First-principles data

hcp Ag in P63/mmc, Mn substituting for Ag, 1 in 36 by HSEsol => density of states within about 0.4 eV of the Fermi energy 0.230 states/eV per atom, spin polarization ratio near the Fermi energy -0.98 %, maximum atom-resolved spin moment 4.645 μ_B
monoclinic Ga2Pt7Ba3 in C2/m, point defect Al_Pt (6-fold site), 1 in every 21 substituted by r2SCAN (remark: doubtful) => substitution energy 0.1 eV
Co3Rh2NiAl6 in Immm by HSE06 => density of states within about 0.4 eV of the Fermi energy 0.321 states/eV per atom
orthorhombic MoSe3 in Cmcm by BEEF-vdW => formation energy 0.0 eV per atom
Ga4AlP3As2 in Cm, Te substituting for As (next to 4 Ga), 1 in 6 by r2SCAN => a 13.09 Å, unit cell dimension b 3.959 Å, unit-cell edge length c 9.628 Å, average distance from the dopant site to its 4 nearest neighbors 2.682 Å, ΔV/V (per-atom volumes) 1.800 %
Ni3Sn-type La3Al in P63/mmc, (0001) surface, 8.1 Å film by LDA => calculated band-gap energy 0.0 eV; vs expt.: bulk La3Al (P63/mmc): band gap 0 eV (a metal, no gap)
AuCu3-type Al3U, point defect In_Al, 1 in every 24 substituted by HSE06 (remark: not the ground state; doubtful) => substitution energy 0.2 eV
trigonal Pb2GeBr6 in P-31m by LDA => formation energy -1.0 eV per atom
enargite-type Cu3PS4, point defect Mn_Cu (site 1 of 2), 1 in every 12 substituted by mBEEF (remark: doubtful: it includes the strain energy of another functional's geometry) => substitution energy 0.2 eV
monoclinic NbInSr2O6 (010) surface in P21/c, 11.5 Å slab by PBEsol => E_surf 1.2 J m⁻²
Nb6WC2N5 in P1, neutral Nb vacancy (site 5 of 6), 28-atom cell by r2SCAN => mean radial shift ⟨Δr⟩ of the defect's first neighbours (negative if inward) 0.115 Å, greatest distance moved by any host atom 0.207 Å
tetragonal GaNiPt2 in P4/mmm, neutral point defect V_Pt, 32-atom supercell, elemental reference states by HSE06 (remark: doubtful: it includes the strain energy of another functional's geometry) => E_form 1.6 eV
cubic ZnRhRuV in F-43m, point defect Mo_V, 1 in every 8 substituted by r2SCAN => a 5.977 Å, average distance from the dopant site to its 8 nearest neighbors 2.609 Å, ΔV/V (per-atom volumes) 0.804 %
hexagonal PbMgSSe in P-6m2, neutral point defect S_Se, 32-atom supercell by evGW0@r²SCAN => calculated widest DOS gap near the Fermi level EF 1.220 eV, calculated energy separation between the highest filled and lowest empty states 1.220 eV
triclinic Hg4Mg2Se3Te3 in P1, neutral point defect V_Mg (next to 3 Se and 1 Te), 36-atom supercell, elemental reference states by PBEsol => E_form 3.6 eV
BaSnPbTe3 in C2/m by r2SCAN => mean bond length at the Pb site for 6-fold coordination 3.289 Å, mean bond length at the Sn site for 6-fold coordination 3.251 Å